DFT results

## silicon dioxide (SiO$_{2}$) (I-42d)
r2SCAN meta-GGA results
mean linear thermal expansion at 300 K: 7.7 ppm/K
mean linear thermal expansion from 300 to 1000 K: 10.0 ppm/K
fully quasi harmonic thermal expansion at 300 K: 7.7 ppm/K
mean Gruneisen parameter at 300 K: 0.33
thermal pressure at 300 K: 0.54 MPa/K
zero point swelling: 1.09 % of volume
lab value: SiO2 (amorphous, fused silica): linear thermal expansion coefficient 0.54 10⁻⁶/K (fibre); SiO2 (quartz, P3121): Grüneisen parameter 0.675 (298 K)

## CsCu2ICl2 (P21/m), holes
r2SCAN + SOC results
Seebeck coefficient at 900 K (doping 1e+18 per cm³): 786 μV/K
Seebeck coefficient at 900 K (doping 1e+19 per cm³): 588 μV/K
Seebeck coefficient at 900 K (doping 1e+20 per cm³): 390 μV/K
Seebeck coefficient at 900 K (doping 1e+21 per cm³): 196 μV/K

## magnesium metastannate (MgSnO$_{3}$) (I4/mcm), p-type carriers
r2SCAN + SOC results
Seebeck coefficient at 900 K (doping 1e+18 per cm³): 878 μV/K
Seebeck coefficient at 900 K (doping 1e+19 per cm³): 680 μV/K
Seebeck coefficient at 900 K (doping 1e+20 per cm³): 482 μV/K
Seebeck coefficient at 900 K (doping 1e+21 per cm³): 282 μV/K

## Sr$_{2}$ZnBiSb (Cmc2$_{1}$)
r2SCAN+rVV10 and r2SCAN results
mean longitudinal polar phonon: 18 meV